First-principles data

1. Ge3Si2Sn3 [P3m1, no. 156], at a pressure of 3 GPa: DFT-PBE lattice constant a 4.147 Å, lattice constant c 13.88 Å, density 5.062 g/cm³, mean distance to the nearest neighbour 2.518 Å, shortest distance from Sn to its first shell of neighbours 2.582 Å, longest distance from Sn to its first shell of neighbours 2.782 Å
2. NaSSbSe [R3m, no. 160]: DFT-PBE lattice constant a 4.065 Å, lattice constant c 20.83 Å, density 4.274 g/cm³, mean distance to the nearest neighbour 2.856 Å
3. CrHf2N3 [P-3m1, no. 164]: SevenNet-l3i5 (machine-learned potential) elastic constant C44 119.7 GPa, Poisson's ratio (Hill average) 0.342, longitudinal speed of sound in a polycrystal 6.217 km/s, transverse speed of sound in a polycrystal 3.049 km/s, elastic Debye temperature 463.4 K
4. NiPd2PtSi4 [Pm, no. 6], +2% (001) biaxial strain, out-of-plane dimension fixed: DFT-PBEsol density of states within about 0.2 eV of the Fermi level 0.270 states/eV per atom
5. CaO, (001)-plane biaxial strain: +3%: r2SCAN+D3(BJ)-ATM lowest optical phonon at the zone centre (negative if imaginary) 218.0 cm⁻¹, mean electronic relative permittivity 3.506; vs experimental value: unstrained CaO (Fm-3m): electronic permittivity 3.27
6. InMnNi2 [Fm-3m, no. 225], (001)-plane biaxial strain: -2.4%: optB86b-vdW net magnetic moment 1.06 μB/atom; vs experimental value: unstrained InMnNi2 (L21, Fm-3m): saturation moment per atom 1.11 μB (spontaneous magnetisation at 4.2 or 5 K)
7. As2Ba4O [I4/mmm, no. 139], keeping the Sr4As2O lattice: DFT-PBEsol mean distance to the nearest neighbour 2.713 Å, mean distance from the Ba site to its 2 nearest neighbours 2.675 Å
8. HfN5Nb2Ta2 [I4mm, no. 107]: MACE-MPA-0 (machine-learned potential) bulk modulus 335 GPa